First-principles data

Calculations on MgCd$_2$S$_3$ (Cmc2$_1$, no. 36) with DFT (r2SCAN) yield a principal component of the electric field gradient at the magnesium site of -0.026 ×10²¹ V/m², an EFG asymmetry (Mg) of 0.74, a Mg quadrupolar coupling constant C$_Q$ (absolute value) of 0.126 MHz, a highest-frequency Mg NQR line of 0.035 MHz, a principal component of the electric field gradient at the cadmium site of 0.62 ×10²¹ V/m² and an EFG asymmetry (Cd) of 0.22.
Calculations on Tl3LaPu2S6 (C2/m) with r²SCAN+rVV10 yield a heat of formation of -1.59 eV/atom.